{"formula": "SnSiO4", "sg": "Pmmm", "xc": "MACE-MPA-0 (machine-learned potential)", "volume [A^3/atom]": 10}
{"formula": "rhombohedral SrMgSe2", "sg": "R-3m, #166", "xc": "DFT-HSE06", "computed minimum direct band gap [eV]": 3.214, "hole effective mass (harmonic mean over directions) [m_e]": 0.385}